DFT results

| Formula | Space group | Case | Functional | Result |
|---|---|---|---|---|
| monoclinic indium niobate | - | Tl_In, 1 in 4 | DFT-r2SCAN | ΔE_sub 2.89 eV |
| Ca-Mg compound Ca3Mg4 | No. 176 | (0001) slab, 5.4 Å film | DFT (LDA) | vacuum work function 2.09 eV |
| strontium calcium ruthenium germanide (SrCaRu2Ge2) | No. 99 | neutral Ru_i, 24-atom cell | DFT-HSE06 | average DOS within approximately ±0.4 eV of the Fermi level 0.283 states/eV per atom |
| Sc-Pt-Zn compound ScPt2Zn | No. 119 | (100) slab, 5.7 Å film | WC | vacuum work function 4.42 eV |